ωB97M-V/SMD//B3LYP-D4 run on Si-H scission by OH⁻ (aq., Si(SiH3)(SnH3)(OH)-H cluster for SiGeSn), 3 additional explicit water molecules, 1 M etchant, associative mechanism (remark: this method missed its lab check) finished: gas-phase electronic component of the free-energy barrier at 25 °C = 73.1 kJ/mol, continuum solvation contribution to ΔG‡ at 25 °C = -15.4 kJ/mol, zero-point vibrational energy (ZPVE) contribution to the Gibbs energy of activation at 25 °C = -10.8 kJ/mol, finite-temperature enthalpy correction to the Gibbs free energy barrier (without ZPVE) at 25 °C = -4.5 kJ/mol, entropic contribution (−TΔS‡) to the Gibbs free energy of activation at 25 °C = 12.9 kJ/mol
PBE0-D3(BJ) run on gas-phase reaction GaMe2Cl + HF → GaMeFCl + CH4 finished: size of the imaginary frequency along the reaction coordinate at the transition state = 1051 cm⁻¹, breaking F-H bond length in the transition state = 1.155 Å, breaking Ga-C bond length in the transition state = 2.129 Å, TS C-H bond distance (bond being made) = 1.427 Å, TS Ga-F bond distance (bond being made) = 2.010 Å
ωB97M-V//PBE0-D3(BJ) run on gaseous TaCl (remark: spin-orbit coupling is treated only roughly; a ground state's spin is unsure; the program warned about an electronic state) finished: multiplicity of the most stable spin state = 3
optB88-vdW//rev-vdW-DF2 run on the reaction SiFI2* → SiFI* + I* on Si-terminated MnP-type RhSi(011) (axes b < a < c) (remark: not checked against measurements) finished: reaction energy with each species adsorbed separately = -0.50 eV
r²SCAN with semicore states run on amorphous In2O3, O atom (bonded to 4 In at 2.11 to 2.24 Å), defect-free, quenched sample 2 (remark: such values missed their lab check; a learned potential made the glass) finished: ¹⁷O QCC (C_Q) = 2.49 MHz
scalar-relativistic LDA run on Be + Na system (two neutral atoms in free space), most stable electronic state found, E = 0 for the dissociated atoms (remark: not checked against measurements) finished: E_int at R = 2 Å = 0.630 eV, E_int at R = 2.2 Å = 0.012 eV, E_int at R = 2.4 Å = -0.318 eV, E_int at R = 2.6 Å = -0.466 eV
PBE0-D3(BJ)//ωB97X-D3(BJ) run on electron-attachment-induced cleavage of vapor-phase GeOF2 into neutral GeF2 and the atomic oxygen anion (remark: not checked against measurements) finished: thermochemical reaction threshold ΔE(0 K) = 1.45 eV
r²SCAN+rVV10//rev-vdW-DF2 run on TaSi2 (space group P6422), (10-11) surface, outer planes as cut: Si/TaSi/Ta/TaSi at depths of 0.0/0.5/1.1/1.7 Å (remark: not checked against measurements) finished: surface energy γ (at mid-range chemical potentials) = 2.50 J/m2
LAK on r²SCAN geometries run on amorphous form of InGaZnO4, H atom (of a hydroxyl; nearest O at 0.973 and 2.13 Å; its O has In at 2.24 Å (which has 5 O), In at 2.28 Å (6 O), In at 2.40 Å (5 O)) at interstitial H (charge -1; as a hydroxyl; nearest metals Zn at 2.4 Å, Zn at 2.6 Å, In at 2.8 Å, In at 2.8 Å and In at 2.9 Å) (remark: such values missed their lab check, which had only other elements; a learned potential made the glass; it may ionize in a larger cell; metals trap two of the electrons, and in HSE06 such forms are almost never as stable as charge +1) finished: quadrupolar coupling C_Q(²H) = 0.275 MHz, quadrupolar asymmetry parameter ηQ = 0.04
GGA-PBEsol run on polar orthorhombic (Pca21) HfO2 with Mo on 12.5% of the cation sites and compensating vacancies on 6.25% of the cation sites, stress-free, one quasi-random Hf26Mo4O64 cell, lowest unconstrained path found for polarization reversal in 32 formula units (remark: not checked against measurements; the path passes a structure below both polar states; the saddle is unconfirmed) finished: switching barrier Eb = 22.7 meV per formula unit
ωB97M-V//ωB97X-D3(BJ) run on ReO2 + H⁺ dissociation channel of isolated ReO2H⁺ (remark: not checked against measurements) finished: reaction energy for dissociation at 0 K = 7.29 eV
rev-vdW-DF2 run on reaction Ru(Me-amd)2(CO)2(g) + 6 AlH3(N(CH3)3)(g) → RuAl6(s) + 6 N(CH3)3(g) + 2 CH3CHNCH3(g) + CH3NCH2(g) + 2 CO(g) + 7 H2(g) + NH3(g), Me-amd: N,N'-dimethylacetamidinate (remark: this method missed its lab check, putting depositions too far uphill) finished: ΔE_elec of reaction = 0.27 eV, Gibbs reaction energy at 200 °C, all gases at 1 bar each = -7.46 eV, Gibbs reaction energy at 300 °C, all gases at 1 bar each = -8.99 eV, Gibbs reaction energy at 400 °C, all gases at 1 bar each = -10.53 eV
ωB97X-D3(BJ) run on gas-phase ligand exchange Rh(Me-amd)(CO)2 + AlH3 → RhH(CO)2 + AlH2(Me-amd), Me-amd: N,N'-dimethylacetamidinate finished: reaction entropy change ΔS at 298 K and a pressure of 1 bar = 38.9 J/(mol K), reaction zero-point energy change ΔE_ZPE = 3.7 kJ/mol
ωB97M-V//ωB97X-D3(BJ) run on gas-phase dissociation MoEt⁺ (rearranged) → Mo⁺ + C2H5 (remark: not checked against measurements) finished: reaction energy for dissociation at 0 K = 2.24 eV
r²SCAN run on hexagonal Zr (space group #194), tin on a zirconium site at an I2-type (0001) stacking fault (remark: not checked against measurements) finished: segregation energy at the site closest to the fault plane (negative = bound) = -0.377 eV
ωB97M-V/SMD//B3LYP-D4 with 12 explicit outer waters run on [Ni(NO3)2(H2O)4](aq), octahedral, triplet, ligand bound by 2 O; ligand, in any protonation state: nitrate finished: total outer-water charge (IAO) = 0.23 e